Simulation summary

RhNb (P4/mmm), tantalum incorporated on the rhodium sublattice (Ta(Rh)), sublattice concentration 1/16 by r2SCAN -> N(E) within ~0.4 eV of E_F 0.755 states/eV per atom
L12 SnPt₃ by BLYP -> N(E) within ~0.4 eV of E_F 0.331 states/eV per atom
ordered W₀.₂₅Mo₀.₇₅S₀.₅Se₁.₅ (Pmm2), vanadium incorporated on the molybdenum sublattice (site 2 of 3), sublattice concentration 1/6 by SevenNet-0 (machine-learned potential) (remark: doubtful: it includes the strain energy of another functional's geometry) -> ΔE_sub 0.22 eV
Sc3GaCN (P-3m1), Ge substituting for Ga, 1 in 6 by r2SCAN -> a-axis lattice constant 3.245 Å, avg. dopant–NN distance (12 neighbors) 3.132 Å
VTiSi₄ (C2/m), neutral missing vanadium atom (Va(V)), supercell size: 36 atoms by HSE12 -> N(E) within ~0.4 eV of E_F 0.219 states/eV per atom
MnSr₃N₃ (Cmcm), neutral missing nitrogen atom (v(N)) (site 2 of 2), relative to the pure elements, supercell of 28 atoms by r2SCAN -> defect formation enthalpy ΔH_f 2.78 eV
Ta₂NiSe₆ (C2/m), ultrathin sheet, 2-layer-thick film by r²SCAN+D3(BJ) -> average nearest-neighbour interatomic distance 2.447 Å, vertical height h between the lowest and highest atoms 10.01 Å, average spacing between adjacent layers 6.263 Å
Bi₂Ba₂O₂Te₃ (C2/m), (010) face, film 6.5 angstroms in thickness by r2SCAN -> γ_surf 0.64 J/m²
ordered W₀.₅Mo₀.₅S₀.₅Se₁.₅ (R3m), fluorine incorporated on the sulfur sublattice (F(S)), sublattice concentration 1/4 by r²SCAN+D3(BJ) -> a-axis lattice constant 3.265 Å, unit-cell parameter c 38.35 Å, avg. dopant–NN distance (3 neighbors) 2.261 Å, per-atom volume change ΔV/V_0 -0.670 %
HgSn₂Pb₂S₅ (Cm) by HISS+SOC (remark: doubtful) -> hole effective mass (harmonic mean over directions) 0.341 m_0
InNaCs₂H₆ (Fm3̄m), strontium incorporated on the cesium sublattice (Sr(Cs)), sublattice concentration 1/8 by vdW-DF2 (remark: doubtful) -> M_tot per cell 0.001 Bohr magnetons, maximum site-projected spin moment 0.000 Bohr magnetons
Ag₂Au₂Mg₃ (R3̄m), (0001) face, film 20.1 angstroms in thickness by PBEsol (remark: doubtful) -> electron work function 3.96 eV